DFT results

compound, symmetry, theory, spin moment of Mo [μB]
cubic GaMo4S8, F-43m, revPBE+D3, 0.15
MoBr3, Pmmn, r2SCAN+rVV10, 1.87
potassium red bronze (KMo3O9), -, revPBE+D3, 0.00